First-principles data

| formula | symmetry | system | method | remark | result |
|---|---|---|---|---|---|
| gallium antimonide | F4̄3m, cubic | Zn substituting for Ga at the Ga core of a 30° Shockley partial, Burgers vector 1/6⟨112⟩, line along ⟨110⟩, glide plane (111), core structure: glide set, with its core atoms paired along the line, one defect per 17.3 Å of line | HSE06 on r2SCAN geometries | the same calculation in r2SCAN missed its lab check in Si; includes the potential of a charged line, which depends on the cell; an electronic state is unsure | binding energy to the dislocation (positive = attractive) at a Fermi level 0.1 eV above the VBM 0.44 eV; binding energy to the dislocation (positive = attractive) at a Fermi level 0.69 eV above the VBM 0.02 eV |
| gallium nitride | P6₃mc, hexagonal | Be substituting for Ga at an a-type threading edge dislocation (TED), Burgers vector 1/3⟨11-20⟩, line along [0001], glide plane (1-100), core structure: 5/7 ring, one defect per 10.4 Å of line | r²SCAN | this method missed its lab check in Si | Eb to the dislocation, attraction positive, EF − E_VBM = 51% of Eg, q = +1 at the core and -1 in the bulk 1.67 eV; Eb to the dislocation (q = -1, Eb > 0 attractive) 1.05 eV |
| Si | Fd-3m | S on Si's site at the 90° Shockley partial, Burgers vector 1/6⟨112⟩, line along ⟨110⟩, glide plane (111), core structure: glide set, with the single-period reconstruction, one defect per 15.4 Å of line | r²SCAN | this method missed its lab check; the clean core has a lower form, which was corrected for | binding energy to the dislocation (positive = attractive) at a Fermi level 0.08 eV above the VBM 1.11 eV; binding energy to the dislocation (positive = attractive) at a Fermi level 0.59 eV above the VBM 1.66 eV |
| SiC | F-43m | N on C's site at the C core of the 90° Shockley partial, Burgers vector 1/6⟨112⟩, line along ⟨110⟩, glide plane (111), core structure: glide set, with the double-period reconstruction, one defect per 12.3 Å of line | r²SCAN | this method missed its lab check in Si | binding energy to the dislocation (positive = attractive) at a Fermi level 0.52 eV above the VBM 0.46 eV; binding energy to the dislocation (positive = attractive) at a Fermi level 1.72 eV above the VBM 1.14 eV |
| germanium | Fd3̄m, cubic | Ag dopant at an Ge lattice site, 1/2⟨110⟩{001} Lomer edge dislocation,, Burgers vector 1/2⟨110⟩, line along ⟨110⟩, glide plane (001), core structure: 5/7 ring, one defect per 16.1 Å of line | HSE06 on r2SCAN geometries | the same calculation in r2SCAN missed its lab check in Si; may be much too strong, as the cell's other dislocations add to the shear; an electronic state is unsure; the crystal between the cell's cores is strongly sheared | Eb to the dislocation, attraction positive, EF − E_VBM = 12% of Eg, q = -1 at the core and +1 in the bulk 1.11 eV; Eb to the dislocation (q = -1, Eb > 0 attractive) 1.23 eV |
| indium phosphide | F4̄3m, cubic | H interstitial at the In-core 90° Shockley partial dislocation, Burgers vector 1/6⟨112⟩, line along ⟨110⟩, glide plane (111), core structure: glide set, with the double-period reconstruction, one defect per 16.7 Å of line | r²SCAN | this method missed its lab check in Si; includes the potential of a charged line, which depends on the cell | binding energy to the dislocation (positive = attractive) at a Fermi level 0.54 eV above the VBM 1.19 eV; binding energy to the dislocation (positive = attractive) at a Fermi level 1.03 eV above the VBM 1.19 eV |
| gallium arsenide | F4̄3m, cubic | Ga vacancy at the As-type core of the Frank partial of vacancy character, b = 1/3⟨111⟩, ξ = ⟨110⟩, SF plane (111), best core geometry from the search, supercell length 16.0 Å per defect along the line | dielectric-dependent r2SCAN hybrid on r2SCAN geometries | the same calculation in r2SCAN missed its lab check in Si; includes the potential of a charged line, which depends on the cell; may include the metastable core's own relaxation | segregation energy from the bulk (charge state -2) to the dislocation core (charge state -1), Fermi level at mid-gap, sign chosen so that positive means attraction 2.69 eV |
| zinc selenide | F4̄3m, cubic | zinc vacancy in the core of the 30° Zn-core Shockley partial, Burgers vector 1/6⟨112⟩, line along ⟨110⟩, glide plane (111), core structure: glide set, unreconstructed, one defect per 16.0 Å of line | HSE06 on r2SCAN geometries | the same calculation in r2SCAN missed its lab check in Si; includes the potential of a charged line, which depends on the cell | binding energy to the dislocation (positive = attractive) at a Fermi level 0.62 eV above the VBM 1.82 eV; binding energy to the dislocation (positive = attractive) at a Fermi level 2 eV above the VBM 1.82 eV |
| aluminum nitride | P6₃mc, hexagonal | interstitial Mg at the threading screw (c-type) dislocation, b = [0001], u = [0001], lowest-energy core of those found, linear defect density 1/(10.0 Å) | HSE06 on r2SCAN geometries | the same calculation in r2SCAN missed its lab check in Si; the core shifts or is rebuilt, so it depends on the defects' spacing | binding energy to the dislocation (positive = attractive) at a Fermi level 1.8 eV above the VBM 4.32 eV; binding energy to the dislocation (positive = attractive) at a Fermi level 3.94 eV above the VBM 8.47 eV |
| boron arsenide | F4̄3m, cubic | Li interstitial at the B-core 30° Shockley partial dislocation, Burgers vector 1/6⟨112⟩, line along ⟨110⟩, glide plane (111), core structure: glide set, with its core atoms paired along the line, one defect per 13.5 Å of line | dielectric-dependent r2SCAN hybrid on r2SCAN geometries | the same calculation in r2SCAN missed its lab check in Si; includes the potential of a charged line, which depends on the cell | Eb to the dislocation (q = +1, Eb > 0 attractive) 1.03 eV |
| GaP | F-43m | Ga vacancy at the P core of the Lomer edge dislocation, Burgers vector 1/2⟨110⟩, line along ⟨110⟩, glide plane (001), core structure: 5/7 ring, one defect per 15.4 Å of line | dielectric-dependent r2SCAN hybrid on r2SCAN geometries | the same calculation in r2SCAN missed its lab check in Si; may be much too strong, as the cell's other dislocations add to the shear; includes the potential of a charged line, which depends on the cell; the crystal between the cell's cores is strongly sheared | segregation energy from the bulk (charge state -2) to the dislocation core (charge state -1), Fermi level at mid-gap, sign chosen so that positive means attraction 2.29 eV |
| carbon | Fd3̄m, cubic | C-site Co impurity at the 90-degree Shockley partial dislocation, Burgers vector 1/6⟨112⟩, line along ⟨110⟩, glide plane (111), core structure: glide set, with the double-period reconstruction, one defect per 10.1 Å of line | r²SCAN | this method missed its lab check in Si | binding energy to the dislocation (positive = attractive) at a Fermi level 0.01 eV above the VBM 2.01 eV; binding energy to the dislocation (positive = attractive) at a Fermi level 3.88 eV above the VBM 5.05 eV |
| tungsten | Im3̄m, cubic | Cu_W at a ⟨100⟩-type edge dislocation, Burgers vector b = ⟨100⟩, ξ = ⟨011⟩, glide on (011), linear defect density of 1 per 8.9 Å | RPBE on PBEsol geometries | the same calculation in r2SCAN missed its lab check | Eb to the dislocation, positive if attractive 1.95 eV |
| Au | Fm-3m | interstitial N at the 1/2⟨110⟩ 60° dislocation, Burgers vector 1/2⟨110⟩, line along ⟨110⟩, glide plane (111), one defect per 8.7 Å of line | GGA-PBEsol | the same calculation in r2SCAN missed its lab check in other metals | Eb to the dislocation, positive if attractive 0.46 eV |
| Ta | Im-3m | Ar on Ta's site at the 1/2⟨111⟩ 71° mixed dislocation, Burgers vector 1/2⟨111⟩, line along ⟨111⟩, glide plane (110), one defect per 8.5 Å of line | GGA-PBEsol | the same calculation in r2SCAN missed its lab check | Eb to the dislocation, positive if attractive 1.05 eV |